{"compound": "Sr5(AsO4)3F", "space_group": "P63/m", "system": "electrons", "method": "r2SCAN + spin-orbit coupling", "Seebeck coefficient at 600 K (doping 1e+18 per cm³) [μV/K]": -485, "Seebeck coefficient at 600 K (doping 1e+19 per cm³) [μV/K]": -289, "Seebeck coefficient at 600 K (doping 1e+20 per cm³) [μV/K]": -118}
{"compound": "Cu2ZnSiSe4", "space_group": "I-42m", "system": "electrons", "method": "HSE06 + spin-orbit coupling", "Seebeck coefficient at 600 K (doping 1e+18 per cm³) [μV/K]": -348, "Seebeck coefficient at 600 K (doping 1e+19 per cm³) [μV/K]": -168, "Seebeck coefficient at 600 K (doping 1e+20 per cm³) [μV/K]": -87}
{"compound": "orthorhombic hafnia", "space_group": "Pca2_1, No. 29", "system": "n-type conduction", "method": "r2SCAN + spin-orbit coupling", "Seebeck coefficient at 600 K (doping 1e+18 per cm³) [μV/K]": -776, "Seebeck coefficient at 600 K (doping 1e+19 per cm³) [μV/K]": -578, "Seebeck coefficient at 600 K (doping 1e+20 per cm³) [μV/K]": -380, "Seebeck coefficient at 600 K (doping 1e+21 per cm³) [μV/K]": -193}
{"compound": "tetragonal LaAgTiO4", "space_group": "P4/nmm, No. 129", "system": "n-type conduction", "method": "r2SCAN + spin-orbit coupling", "Seebeck coefficient at 600 K (doping 1e+18 per cm³) [μV/K]": -551, "Seebeck coefficient at 600 K (doping 1e+19 per cm³) [μV/K]": -354, "Seebeck coefficient at 600 K (doping 1e+20 per cm³) [μV/K]": -166}
{"compound": "Sn2Ta2O7", "space_group": "Fd-3m", "system": "electrons", "method": "HSE06 + spin-orbit coupling", "Seebeck coefficient at 600 K (doping 1e+18 per cm³) [μV/K]": -756, "Seebeck coefficient at 600 K (doping 1e+19 per cm³) [μV/K]": -557, "Seebeck coefficient at 600 K (doping 1e+20 per cm³) [μV/K]": -360, "Seebeck coefficient at 600 K (doping 1e+21 per cm³) [μV/K]": -172}
{"compound": "BiInS2", "space_group": "R-3m", "system": "holes", "method": "r2SCAN + spin-orbit coupling", "remark": "The undoped crystal's own electrons and holes change the coefficient by 10 μV/K or more up to 10²¹ per cm³ at 300 K, up to 10²¹ at 600 K and up to 10²¹ at 900 K, and the second set's often at heavier doping and lower temperature too. Those values, of which some even have their sign reversed, hang on the overlap, and on giving electrons and holes the same relaxation time. r2SCAN can close a real gap. HSE06 gives these bands no gap", "Seebeck coefficient at 600 K (doping 1e+18 per cm³) [μV/K]": -3, "Seebeck coefficient at 600 K (doping 1e+19 per cm³) [μV/K]": -3, "Seebeck coefficient at 600 K (doping 1e+20 per cm³) [μV/K]": -3, "Seebeck coefficient at 600 K (doping 1e+21 per cm³) [μV/K]": -4}
{"compound": "tetragonal Sr3Y2O6", "space_group": "I4/mmm, No. 139", "system": "n-type conduction", "method": "r2SCAN + spin-orbit coupling", "Seebeck coefficient at 600 K (doping 1e+18 per cm³) [μV/K]": -471, "Seebeck coefficient at 600 K (doping 1e+19 per cm³) [μV/K]": -277, "Seebeck coefficient at 600 K (doping 1e+20 per cm³) [μV/K]": -111}
{"compound": "orthorhombic barium hexafluorohafnate", "space_group": "Cmme, No. 67", "system": "positive charge carriers (holes)", "method": "r2SCAN + spin-orbit coupling", "Seebeck coefficient at 600 K (doping 1e+18 per cm³) [μV/K]": 799, "Seebeck coefficient at 600 K (doping 1e+19 per cm³) [μV/K]": 601, "Seebeck coefficient at 600 K (doping 1e+20 per cm³) [μV/K]": 403, "Seebeck coefficient at 600 K (doping 1e+21 per cm³) [μV/K]": 214}
{"compound": "Na2OsO4", "space_group": "P-62m", "system": "holes", "method": "r2SCAN + spin-orbit coupling", "remark": "The undoped crystal's own electrons and holes change the coefficient by 10 μV/K or more up to 10¹⁹ per cm³ at 600 K and up to 10²⁰ at 900 K, and the second set's often at heavier doping and lower temperature too. Those values hang on the gap, and on giving electrons and holes the same relaxation time. r2SCAN usually makes a gap too narrow. HSE06 gives these bands a gap of 1.79 eV", "Seebeck coefficient at 600 K (doping 1e+18 per cm³) [μV/K]": 520, "Seebeck coefficient at 600 K (doping 1e+19 per cm³) [μV/K]": 523, "Seebeck coefficient at 600 K (doping 1e+20 per cm³) [μV/K]": 400, "Seebeck coefficient at 600 K (doping 1e+21 per cm³) [μV/K]": 205}
{"compound": "aragonite-type strontium carbonate", "system": "positive charge carriers (holes)", "method": "HSE06 + spin-orbit coupling", "Seebeck coefficient at 600 K (doping 1e+18 per cm³) [μV/K]": 771, "Seebeck coefficient at 600 K (doping 1e+19 per cm³) [μV/K]": 573, "Seebeck coefficient at 600 K (doping 1e+20 per cm³) [μV/K]": 375, "Seebeck coefficient at 600 K (doping 1e+21 per cm³) [μV/K]": 179}
{"compound": "monoclinic LaCuSe2", "space_group": "P2_1/c, No. 14", "system": "positive charge carriers (holes)", "method": "HSE06 + spin-orbit coupling", "Seebeck coefficient at 600 K (doping 1e+18 per cm³) [μV/K]": 506, "Seebeck coefficient at 600 K (doping 1e+19 per cm³) [μV/K]": 312, "Seebeck coefficient at 600 K (doping 1e+20 per cm³) [μV/K]": 150, "Seebeck coefficient at 600 K (doping 1e+21 per cm³) [μV/K]": 70}
{"compound": "CdI2-type magnesium iodide", "space_group": "P-3m1, No. 164", "system": "n-type conduction", "method": "r2SCAN + spin-orbit coupling", "Seebeck coefficient at 600 K (doping 1e+18 per cm³) [μV/K]": -668, "Seebeck coefficient at 600 K (doping 1e+19 per cm³) [μV/K]": -470, "Seebeck coefficient at 600 K (doping 1e+20 per cm³) [μV/K]": -274, "Seebeck coefficient at 600 K (doping 1e+21 per cm³) [μV/K]": -97}
{"compound": "rhombohedral barium zirconium borate", "space_group": "R-3c, No. 167", "system": "positive charge carriers (holes)", "method": "r2SCAN + spin-orbit coupling", "Seebeck coefficient at 600 K (doping 1e+18 per cm³) [μV/K]": 733, "Seebeck coefficient at 600 K (doping 1e+19 per cm³) [μV/K]": 535, "Seebeck coefficient at 600 K (doping 1e+20 per cm³) [μV/K]": 338, "Seebeck coefficient at 600 K (doping 1e+21 per cm³) [μV/K]": 151}
{"compound": "tetragonal Ag2CuPTe4", "space_group": "I-4, No. 82", "system": "positive charge carriers (holes)", "method": "HSE06 + spin-orbit coupling", "Seebeck coefficient at 600 K (doping 1e+18 per cm³) [μV/K]": 272, "Seebeck coefficient at 600 K (doping 1e+19 per cm³) [μV/K]": 283, "Seebeck coefficient at 600 K (doping 1e+20 per cm³) [μV/K]": 147, "Seebeck coefficient at 600 K (doping 1e+21 per cm³) [μV/K]": 69}
{"compound": "tetragonal Cu2GaBSe4", "space_group": "I-4, No. 82", "system": "positive charge carriers (holes)", "method": "r2SCAN + spin-orbit coupling", "Seebeck coefficient at 600 K (doping 1e+18 per cm³) [μV/K]": 661, "Seebeck coefficient at 600 K (doping 1e+19 per cm³) [μV/K]": 464, "Seebeck coefficient at 600 K (doping 1e+20 per cm³) [μV/K]": 278, "Seebeck coefficient at 600 K (doping 1e+21 per cm³) [μV/K]": 130}
{"compound": "orthorhombic Ca3Te2Se", "space_group": "Immm, No. 71", "system": "positive charge carriers (holes)", "method": "HSE06 + spin-orbit coupling", "Seebeck coefficient at 600 K (doping 1e+18 per cm³) [μV/K]": 498, "Seebeck coefficient at 600 K (doping 1e+19 per cm³) [μV/K]": 306, "Seebeck coefficient at 600 K (doping 1e+20 per cm³) [μV/K]": 150, "Seebeck coefficient at 600 K (doping 1e+21 per cm³) [μV/K]": 51}